Calculated properties

Formula	System	Functional	Remark	Activation barrier from the adsorbed reactant [eV]	Energy of the transition state relative to the gas-phase reactant [eV]
surface reaction Mo(CH₂CHCHCH₂)₃_ads → Mo(CH₂CHCHCH₂)₂(CH₂CHCCH₂)_ads + H_ads on Mo(110) with 11.4 × 10¹⁴ cm⁻² of preadsorbed H	simulation cell of 1.75 nm² in the surface plane	r2SCAN+rVV10//rev-vdW-DF2	the same calculation in rev-vdW-DF2 missed its lab check on clean surfaces' barriers	0.61	-3.13
acac dissociation from adsorbed Al(acac)(CH₃)₂ to Al(CH₃)₂* + acac* on Ru(101̄1)	acac: acetylacetonate	RPBE//rev-vdW-DF2	the path may rise further; only an estimate, as no saddle converged	1.48	1.07